Computed values

At the r2SCAN meta-GGA level, Zn4GaSn (space group F-43m) shows a states at Fermi level with spin-orbit coupling of 0.33 per eV per atom.

At the r2SCAN+rVV10 level, Tl3PuBr8 (space group C222) shows a states at Fermi level with spin-orbit coupling of 0.36 per eV per atom.

According to r2SCAN meta-GGA, monoclinic La3NiSn3 (space group C2/m, No. 12) has a states at Fermi level with spin-orbit coupling of 0.64 per eV per atom.

According to r2SCAN meta-GGA, orthorhombic Ce2AcPt4 (space group Immm, No. 71) has a states at Fermi level with spin-orbit coupling of 1.34 per eV per atom.

According to r2SCAN meta-GGA, orthorhombic Y7Al2Te2 (space group Imm2, No. 44) has a states at Fermi level with spin-orbit coupling of 0.46 per eV per atom.

According to r2SCAN meta-GGA, orthorhombic BaFePu2N4 (space group Cmcm, No. 63) has a states at Fermi level with spin-orbit coupling of 0.59 per eV per atom.

According to r2SCAN meta-GGA, tetragonal MgPt4Zn8 (space group I4/mmm, No. 139) has a states at Fermi level with spin-orbit coupling of 0.31 per eV per atom and a cohesive energy with spin-orbit coupling of 3.05 eV/atom.

According to r2SCAN meta-GGA, cubic V6SnP (space group Pm-3, No. 200) has a states at Fermi level with spin-orbit coupling of 0.84 per eV per atom.